Q: What does r2SCAN meta-GGA give for SnIn₃Ir₂Sr₂ [Cm]?
A: The mean atoms-in-molecules (AIM) charge on Sr is 1.37 e, the mean atoms-in-molecules (AIM) charge on Ir is -1.54 e, the mean atoms-in-molecules (AIM) charge on In is 0.10 e and the mean atoms-in-molecules (AIM) charge on Sn is 0.05 e.

Task: estimate the r2SCAN meta-GGA result for Ru₂Ba₂P₂N [C2/m].
Answer: mean atoms-in-molecules (AIM) charge on Ba 1.27 e, mean atoms-in-molecules (AIM) charge on Ru 0.14 e, mean atoms-in-molecules (AIM) charge on P -0.80 e and mean atoms-in-molecules (AIM) charge on N -1.23 e

Q: What does r2SCAN meta-GGA give for Na₃H₂Cl [P3̄m1]?
A: The mean atoms-in-molecules (AIM) charge on Na is 0.85 e, the mean atoms-in-molecules (AIM) charge on H is -0.83 e and the mean atoms-in-molecules (AIM) charge on Cl is -0.89 e.

Task: estimate the r2SCAN meta-GGA result for RhPb₂F₇ [P2₁/c].
Answer: mean atoms-in-molecules (AIM) charge on Pb 1.65 e, mean atoms-in-molecules (AIM) charge on Rh 1.65 e and mean atoms-in-molecules (AIM) charge on F -0.71 e

Task: estimate the r2SCAN meta-GGA result for PtNiP [P2₁/m].
Answer: mean atoms-in-molecules (AIM) charge on Ni 0.28 e, mean atoms-in-molecules (AIM) charge on Pt -0.24 e and mean atoms-in-molecules (AIM) charge on P -0.04 e

Task: estimate the r2SCAN meta-GGA result for RbAg₃CdC₆N₆ [P312].
Answer: mean atoms-in-molecules (AIM) charge on Rb 0.89 e, mean atoms-in-molecules (AIM) charge on Ag 0.47 e, mean atoms-in-molecules (AIM) charge on Cd 1.42 e, mean atoms-in-molecules (AIM) charge on C 0.84 e and mean atoms-in-molecules (AIM) charge on N -1.46 e

Task: estimate the r2SCAN meta-GGA result for VTiC [I4̄2d].
Answer: mean atoms-in-molecules (AIM) charge on Ti 1.26 e, mean atoms-in-molecules (AIM) charge on V 0.95 e and mean atoms-in-molecules (AIM) charge on C -2.21 e

Task: estimate the r²SCAN+rVV10 result for KGaCl4 [Pnna].
Answer: mean atoms-in-molecules (AIM) charge on K 0.87 e, mean atoms-in-molecules (AIM) charge on Ga 1.66 e and mean atoms-in-molecules (AIM) charge on Cl -0.63 e